At the DD-RSH-CAM level, interstitial Ti in zinc-blende AlP [F-43m] (remark: a lower state may be missing; a further charge may be stable; this method missed its lab check) shows a lowest stable charge of 0.00 e.
At the r2SCAN+rVV10 level, a periodic (100) heterostructure of rutile-structured TiO2 and ZrO2 (2 and 1 cation planes in turn, stress-free, space group Pnn2, the ideal rutile cell's axes) (remark: not checked against measurements; the rutile cell can't hold a distortion that may lower it; undoped rutile TiO2 comes out much too soft) shows a mean polar displacement of Ti along a of 0.000 Å, a mean polar displacement of Ti along b of 0.000 Å and a mean polar displacement of Ti along c of 0.165 Å.
At the transition-state theory on CCSD(T)//PBE0-D3(BJ) level, the gas-phase reaction Rh(iPr-amd)(C2H4)2 + H2 → RhH(C2H4)2 + HiPr-amd (iPr-amd: N,N'-diisopropylacetamidinato) (remark: not checked against measurements; the saddle lies below the separated products; oxidative addition wasn't searched) shows a log10 of the rate per molecule in s⁻¹ under 100 Pa of the co-reactant (200 °C) of -5.0, a log10 of the rate per molecule in s⁻¹ under 100 Pa of the co-reactant (300 °C) of -3.5 and a log10 of the rate per molecule in s⁻¹ under 100 Pa of the co-reactant (400 °C) of -2.5.
Measurements on Hf (P63/mmc) find a = 3.19, c = 5.05 Å (hcp). At the DFT (PBEsol) level, hcp Hf [P63/mmc] shows a lattice constant a of 3.159 Å and a lattice constant c of 5.000 Å.
According to HSE06 ΔSCF on r2SCAN+rVV10 geometries, a C atom (bonded to H, 2 C and Sc; one of 15 alike) of gaseous tris(cyclopentadienyl)scandium (ScCp3) (isolated molecule) (remark: its lab check passed, but lacked some of these elements) has a core-level C 1s binding energy (from the vacuum level, calibrated to one measured line) of 289.64 eV and a core-level C 1s binding-energy shift (relative to C bonded to 4 H in gaseous CH4) of -1.20 eV.
At the LAK ΔSCF on r2SCAN geometries level, a Zn atom (with a share of the trapped electrons; neighbours O at 1.91 and 1.93 Å; nearest metal In at 2.61 Å; 1.48 Å from the defect) at an O vacancy holding one H (charge -1; as H on metal; the missing O was bonded to 2 In and 1 Ga; nearest metals Zn at 1.5 Å, In at 1.9 Å, Zn at 2.1 Å, Zn at 2.6 Å and Ga at 3.0 Å) in amorphous InGaZnO4 cooled from the melt at 270 K/ps (remark: not checked against measurements; a learned potential made the glass; metals trap two of the electrons, and in HSE06 such forms are almost never as stable as charge +1; includes a lasting rearrangement of the glass; without the cell's charged background, about 0.2 eV higher per unit of positive charge) shows a core-level Zn 2p binding-energy shift (relative to its element's mean in the defect-free film) of 0.35 eV.
At the ωB97X-D3(BJ) level, gaseous Zr(CF3)(OMe)3⁺ (doublet, rearranged, cation of: trimethoxo(trifluoromethyl)zirconium) shows a zero-point energy of 3.669 eV.
According to r2SCAN+rVV10, Y-doped, O-deficient tetragonal HfO2 (P42/nmc) with Y on 12.5% of cation sites and compensating vacancies on 3.12% of O sites (stress-free, Hf28Y4O62 SQS supercell, one configuration) (remark: not checked against measurements; the tetragonal cell is distorted, and is tetragonal only on average; the cell is held, and may deform if free) has a mean optical permittivity of 4.63.
According to transition-state theory on HSE06-D3(BJ)//r2SCAN+rVV10, the reaction Ru(chd)(CO)3 → Ru(chd)(CO)2* + CO (Ru(chd)(CO)3 = tricarbonyl(1,3-cyclohexadiene)ruthenium) at a full inhibitor layer of bis(dimethylamino)dimethylsilane (bound by SiMe2(NMe2)2 + H* → SiC4H12N* + C2H7N; 2.1 per nm²) on amorphous SiO2 with 4.1×10¹⁴ OH/cm² (cell footprint 1.45 nm², gas pressure set to 10 Pa) (remark: not checked against measurements; one patch of a glass that a learned potential made; the slab has a lower form; with estimated vibrations) has a log10 of the rate constant of the reaction from the adsorbed state in s⁻¹ (250 °C) of -8.9.
According to RPBE ΔSCF on r2SCAN+rVV10 geometries, a surface Co atom (bonded to 9 Co, and to 2 C of the adsorbate; 0.1 Å above the adsorbate-free surface's top heavy atom; one of 2 alike) beside reacted MgCp2 (split into C5H5Mg (on Co) and C5H5 (on Co)) on clean (0001) surface of cobalt (θ = 1.19 nm⁻²) (remark: its lab check passed, but had no case like this; other products may be lower; about the mean of a spin-split line) has a core-level Co 2p3/2 binding-energy shift (relative to the substrate's own line) of -0.14 eV.
At the DFT (r2SCAN) level, In on Sn's site next to interstitial H in rutile SnO2 [P42/mnm] (charge 0, C1 symmetry) shows a bond length H-O (at the defect) of 0.983 Å, a distance H···O (to the nearest acceptor that the defect's H faces) of 2.069 Å and a net spin moment of 0 μB.
At the ωB97M-V//ωB97X-D3(BJ) level, the reactant complex of the gas-phase reaction Ru(C2H5)Cp(CO) + Si(OH)(NH2)3 → RuH(OSi(NH2)3)(C2H5)Cp(CO) (singlet; second reactant: a molecular model of a silanol on nitride; surface modeled: silicon nitride) (remark: not checked against measurements) shows an enthalpy at 298 K relative to the separated reactants of -57.7 kJ/mol.
At the r2SCAN-D4//ωB97X-D3(BJ) level, the gas-phase dissociative ionization e⁻ + GeMe2(OH)2 → GeMe2(OH) + OH⁺ + 2 e⁻ (remark: not checked against measurements) shows a thermochemical threshold energy at 0 K of 17.42 eV.
At the r2SCAN-D4/SMD//B3LYP-D4 with 12 explicit outer waters level, the aqueous equilibrium [Ce(OH)3(H2O)4]⁺ ⇌ [Ce(OH)4(H2O)2] + H2O + H⁺ (remark: the same calculation in ωB97M-V/SMD missed its lab check; the method's mean absolute error on like measurements is 2.6 log units) shows a pKa at 25 °C of 9.5.
According to DFT (r2SCAN), SiGe (F-43m) with Ga on 6.25% of the Si sites (1.5×10²¹ cm⁻³) (ordered alloy, periodic array of neutral dopants, at the undoped r2SCAN lattice) (remark: not checked against measurements) has a mean linear lattice strain if the cell were freed of 0.123 %, a linear lattice strain per dopant density of 0.84 Å³ and a computed change in the band gap from the dopants' lattice strain alone of 0.006 eV.
At the transition-state theory on r2SCAN+rVV10 level, the reaction [C6H5N]H* + Hf(NMe2)4 → [C6H5N]Hf(NMe2)3* + HNMe2 (Hf(NMe2)4 = tetrakis(dimethylamido)hafnium) at a full inhibitor layer of aniline (bound by aniline → C6H6N* + ½ H2; 1.9 per nm²) on bare ruthenium(0001) (cell footprint 1.57 nm², gas pressure set to 10 Pa) (remark: not checked against measurements; with estimated vibrations) shows a log10 of the prefactor of the reaction from the adsorbed state in s⁻¹ (250 °C) of 13.1 and a log10 of the rate constant of the reaction from the adsorbed state in s⁻¹ (250 °C) of 7.3.